DFT results

r2SCAN predicts that ordered Mg₀.₅Hg₀.₅Te in I4̄2d, no. 122 has a B_0 of 39 GPa.
r2SCAN+rVV10 gives ordered GaSe₀.₇₅S₀.₂₅ in P2₁/m, no. 11 a B_0 of 33 GPa.